Computed values

amorphous Si3N4 with 4.3 NH2 and 4.3 NH per nm², reaction OctPO3H2 → C8H18O3P* + H* (by O-H scission, opening one of the surface's Si-N bonds; OctPO3H2 = octylphosphonic acid), 2.33 nm² cell by r2SCAN+rVV10 (remark: one patch of a glass that a learned potential made; the slab has a lower form) -> transition-state Bader charge of the reacting Si atom 3.18 e, transition-state Bader charge of the reacting N atom -1.63 e, transition-state Bader charge of the reacting H atom 0.43 e
methylated amorphous SiO₂ with 2.8 × 10¹⁴ Si-CH₃/cm² and 1.4 × 10¹⁴ OH/cm² (SiOCH model), reaction C2F3O2* + H2 → CF3COOH + H* at a full inhibitor layer of CF3COOH (bound by CF3COOH + OH* → C2O2F3* + H2O; 0.7 per nm²), 1.45 nm² cell by r2SCAN+rVV10 (remark: one patch of a glass that a learned potential made; the slab may have a lower form) -> transition-state Bader charge of the reacting Si atom 3.30 e